First-principles data

rutile SnO2, (001) face, 4.8 Å thin film
functional: revPBE+D3(BJ)
E_surf: 2.3 J m-2

LaTaN2O (Fmmm), Se substituting for N (6-fold site), 1 in 12
functional: PBEsol
substitution energy E_sub: 2.5 eV

rhombohedral ScSbSeTe2 (R3m), neutral tellurium vacancy (VTe) (next to 3 Sc), 35-atom supercell, -1% in-plane biaxial strain, (0001)-oriented in the ordered crystal's frame
functional: PBEsol
remark: doubtful
electronic density of states near the Fermi level (within about 0.4 eV): 0.274 states/eV per atom

PbHgTe2 (R3m), sheet, 1 layer
functional: HSE06@PBE
remark: doubtful
valence band maximum below the vacuum level: 5.6 eV

rhombohedral ReAg2Cl6 (R-3)
functional: PBE
remark: not the ground state
highest spin moment of any atom: 2.509 Bohr magnetons

LiGaSe2 (R3m), (11-20) surface, 4.1 Å film
functional: r2SCAN+D3(BJ)
remark: doubtful: it includes the strain energy of another functional's geometry
E_surf: 0.3 J m-2

MoSeTe (P-3m1), sheet, 2 layers
functional: optB88-vdW
energy of cleavage: 0.4 J m-2

phenacite-type Ge3N4
functional: PBEsol
remark: doubtful
volumetric mass density: 5.246 g/cm³
expt.: Ge3N4 (rhombohedral, R-3): density 5.25 g/cm³ (pycnometry)